| Formula | Space group | Case | Method | Remark | Result |
|---|---|---|---|---|---|
| monoclinic AgPbInS<sub>3</sub> | Cm | - | r2SCAN meta-GGA | - | lowest optical phonon frequency at Γ (imaginary shown as negative) 29.62 cm^-1 |
| tetragonal Sc<sub>2</sub>FePd | P4/mmm | - | MACE-MPA-0 (machine-learned potential) | without LO-TO splitting | ω<sub>max</sub>(Γ) 238 cm^-1 |
| tetragonal Zr<sub>3</sub>TiTa<sub>4</sub>Si<sub>4</sub> | I4mm | - | r2SCAN meta-GGA | - | formation energy from the elements -0.7 eV/atom |
| tetragonal CaCo<sub>2</sub>SiSb | I4mm | - | HSE06 hybrid DFT | - | computed energy band gap 0.0 eV |
| trigonal RbLiZrF<sub>6</sub> | P312 | - | HSE06 hybrid DFT | - | computed minimum direct band gap 9.418 eV |
| NaNCO | R3m | - | r2SCAN meta-GGA | - | orientationally averaged effective hole mass (harmonic average) 2.328 m_0 |
| orthorhombic Cd<sub>2</sub>Pb<sub>3</sub>S<sub>3</sub>Se<sub>2</sub> | Imm2 | fixed Cd<sub>2</sub>Hg<sub>3</sub>S<sub>3</sub>Se<sub>2</sub> cell | PET-OMAD-S (machine-learned potential) | without LO-TO splitting | ω<sub>max</sub>(Γ) 349 cm^-1 |
| hexagonal Ti<sub>4</sub>ZnInO<sub>2</sub> | P-6m2 | (10-10) in-plane biaxial strain of +1.2% | PET-OMAD-S (machine-learned potential) | - | strain-induced change in total energy 3.389 meV per atom; mean in-plane stress (negative in compression) 3.103 GPa |
| tetragonal WPtAg | P4/nmm | (001) in-plane biaxial strain of +1.2% | EAM (force field) | - | strain-induced change in total energy 0.958 meV per atom; mean in-plane stress (negative in compression) 0.712 GPa |
| Hf2MoPd | Fm-3m | - | SCAN | - | DOS within ~0.2 eV of E<sub>F</sub> 0.362 states/eV per atom; Fermi-surface average of v<sub>F</sub> 4.460 10⁵ m/s |
| tetragonal KCd<sub>2</sub>GaSe<sub>4</sub> | I-4 | - | GGA-PBEsol | - | formation energy from the elements -0.6 eV/atom |
| orthorhombic CaSn<sub>2</sub>O<sub>5</sub> | Cmcm | - | GGA-PBEsol | without LO-TO splitting | ω<sub>max</sub>(Γ) 710 cm^-1 |
| ZrAgCu4 | F-43m | - | DFT-LDA | - | mean atomic volume 13 Å^3/atom |
| RbCdTlCl6 | P312 | - | r2SCAN+SOC | - | electron effective mass m* 1.05 m_0 |
| rhombohedral MgSnSe<sub>2</sub> | R-3m | - | DFT-LDA | - | mean atomic volume 23 Å^3/atom |
| rhombohedral LiYSSe | R3m | - | GGA-PBEsol | - | C13 24.45 GPa; C33 71.95 GPa; C44 22.46 GPa; Hill-averaged Poisson ratio 0.248; polycrystalline longitudinal sound velocity 4.626 km/s; transverse acoustic velocity v<sub>T</sub> in polycrystalline form 2.678 km/s |
| Ba3CaS4 | Cmmm | - | GGA-PBEsol | - | relative permittivity ε<sub>r</sub> (electronic contribution, averaged over directions) 5.106; mean long-wavelength refractive index 2.260 |
| B19 MoRh | - | ε_[010] = +1.2%, uniaxial | r2SCAN meta-GGA | - | mean atomic volume 15 Å^3/atom |
| hexagonal YZn<sub>3</sub>Sb<sub>3</sub> | P6<sub>3</sub>/mmc | - | SOGGA11 | doubtful: it includes the strain energy of another functional's geometry | formation energy from the elements -0.4 eV/atom |
| tetragonal Ti<sub>4</sub>Mn | I4/m | - | SevenNet-l3i5 (machine-learned potential) | - | formation energy from the elements -0.2 eV/atom |
| rhombohedral NaKH<sub>2</sub> | R3m | - | r2SCAN meta-GGA | - | static k value 11 |
| rhombohedral Sn<sub>2</sub>TiTe<sub>6</sub> | R-3 | - | r2SCAN+rVV10 | - | D<sub>calc</sub> 6.345 g cm⁻³; average nearest-neighbor distance ⟨d<sub>NN</sub>⟩ 2.822 Å; a 7.197 Å; lattice constant c 18.39 Å; average distance from the Sn site to its 6 nearest neighbors 2.978 Å |
| rhombohedral Bi<sub>4</sub>SeTe<sub>5</sub> | R-3m | - | HSE06 hybrid DFT | - | computed minimum direct band gap 0.696 eV |
| tetragonal In<sub>4</sub>Co | I4/mmm | - | WC | - | lowest optical phonon frequency at Γ (imaginary shown as negative) 11.04 cm^-1 |
| tetragonal Al<sub>5</sub>AsSb<sub>4</sub> | I-4 | at a pressure of 1 GPa | M06-HF | - | computed energy band gap 5.5 eV |
| trigonal HgZn<sub>7</sub>S<sub>6</sub>Te<sub>2</sub> | P3m1 | (0001) in-plane biaxial strain of +3% | GW (G₀W₀@r2SCAN) | - | computed minimum direct band gap 1.312 eV |
| tetragonal Na<sub>3</sub>Au<sub>2</sub>I | P4/mmm | - | DFT-LDA | - | computed energy band gap 0.0 eV |
| trigonal Ac<sub>2</sub>O<sub>2</sub>Se | P-3m1 | - | r2SCAN meta-GGA | - | computed energy band gap 2.8 eV |
| tetragonal Gd<sub>2</sub>AsO<sub>2</sub> | I4/mmm | - | HSE06 hybrid DFT | - | DOS within ~0.2 eV of E<sub>F</sub> 0.142 states/eV per atom; spin polarisation near the Fermi level -3.84 %; Voigt–Reuss–Hill shear modulus 28.07 GPa; Hill-averaged Young's modulus 75.17 GPa; C11 135.8 GPa; C12 80.73 GPa |
| WV2B6 | P6/mmm | - | r2SCAN meta-GGA | - | DOS within ~0.2 eV of E<sub>F</sub> 0.395 states/eV per atom |
| Ga2SbSe | R-3m | - | PET-OMat-S (machine-learned potential) | - | mean atomic volume 23 Å^3/atom |
| tetragonal CaZnCN | P4/nmm | - | MACE-MPA-0 (machine-learned potential) | - | C11 176.3 GPa; C12 62.52 GPa; C13 53.48 GPa; C33 229.6 GPa; C44 -42.31 GPa |